Calculated properties

Ag4MgNiS8Si2 (space group #38) by SOGGA11 (remark: doubtful: it includes the strain energy of another functional's geometry) -> formation energy from the elements -0.33 eV atom⁻¹
CsS2Yb (space group #194) by MACE-MPA-0 (machine-learned potential) -> formation energy from the elements -1.29 eV atom⁻¹
Br4HgNa2 (space group #65) by PBEsol -> formation energy from the elements -1.21 eV atom⁻¹
GaIn2N3Ni9 (space group #164) by WC (remark: doubtful: it includes the strain energy of another functional's geometry) -> formation energy from the elements -0.17 eV atom⁻¹
CdHgMgS3 (space group #21) by r2SCAN -> formation energy from the elements -0.88 eV atom⁻¹
CoNi4 (space group R-3m) by SevenNet-l3i5 (machine-learned potential) -> formation energy from the elements -0.01 eV atom⁻¹
PtSSe (space group #24) by PET-OMAD-S (machine-learned potential) -> formation energy from the elements 0.07 eV atom⁻¹
HfSb (space group #225) by PET-OMat-S (machine-learned potential) -> formation energy from the elements -0.29 eV atom⁻¹
BaCdAg2Te2F2 (space group P4mm) by PET-MAD-S 1.6 (machine-learned potential) -> formation energy from the elements -1.57 eV atom⁻¹
ordered Ta1.5Nb0.5Ru (space group #2) by PBEsol -> formation energy from the elements -0.25 eV atom⁻¹
Ba4BiPS (space group #107) by MACE-MPA-0 (machine-learned potential) -> formation energy from the elements -1.07 eV atom⁻¹
CaMgNi4 (space group F-43m) by r2SCAN (remark: doubtful: it includes the strain energy of another functional's geometry) -> formation energy from the elements -0.12 eV atom⁻¹
Cs2La2SSe3 (space group #156) by r2SCAN -> formation energy from the elements -2.12 eV atom⁻¹
MgSe4Sn2Sr (space group #65) by r2SCAN -> formation energy from the elements -1.13 eV atom⁻¹
NbZn6Zr (space group #38) by HSE06 (remark: doubtful: it includes the strain energy of another functional's geometry) -> formation energy from the elements -0.21 eV atom⁻¹
Ag5Hf2 (space group #139) by WC (remark: doubtful: it includes the strain energy of another functional's geometry) -> formation energy from the elements -0.05 eV atom⁻¹
FeMn2NiO6 (space group #146) by SCAN (remark: not the ground state; doubtful: it includes the strain energy of another functional's geometry) -> formation energy from the elements -1.86 eV atom⁻¹
Sn2V (space group #70) by PBEsol -> formation energy from the elements -0.14 eV atom⁻¹
Fe5Mn2Zn (space group #139) by optB88-vdW (remark: doubtful: it includes the strain energy of another functional's geometry) -> formation energy from the elements 0.04 eV atom⁻¹
Ir3Pt2Rh (space group #156) by HSE06 -> formation energy from the elements 0.11 eV atom⁻¹
AgAl15Ni2Ti3 (space group #8) by SevenNet-0 (machine-learned potential) -> formation energy from the elements -0.21 eV atom⁻¹
CaO6Pb2Ru (space group #148), R-3 order with 50% unlike pairs by PBEsol -> formation energy from the elements -1.43 eV atom⁻¹
CsIrS2 (space group #194) by BEEF-vdW -> formation energy from the elements -0.67 eV atom⁻¹
Ga2TeS (space group R3m) by r2SCAN (remark: doubtful: it includes the strain energy of another functional's geometry) -> formation energy from the elements -0.55 eV atom⁻¹
Mo4Cu3 (space group Fmmm) by HSE06 -> formation energy from the elements 0.34 eV atom⁻¹
PbSrTe2 (space group #123) by PET-OMAD-S (machine-learned potential) -> formation energy from the elements -1.05 eV atom⁻¹
AlLuO3 (space group #167) by r2SCAN -> formation energy from the elements -3.39 eV atom⁻¹
Be12V (space group #139) by PBEsol -> formation energy from the elements -0.10 eV atom⁻¹
Al10NbW (space group #149) by PET-OMat-S (machine-learned potential) -> formation energy from the elements -0.19 eV atom⁻¹
RuN2 (space group Pnnm) by LDA (remark: doubtful: it includes the strain energy of another functional's geometry) -> formation energy from the elements -0.39 eV atom⁻¹
ClCr2IS2 (space group #25) by rev-vdW-DF2 -> formation energy from the elements -0.87 eV atom⁻¹
ReRu2Y2 (space group #71) by r2SCAN -> formation energy from the elements -0.26 eV atom⁻¹